- InBrCl2 (#1): r2SCAN+D4 InCl3–InBr3 mixing energy (C2/m endmembers as reference) 2.507 meV atom⁻¹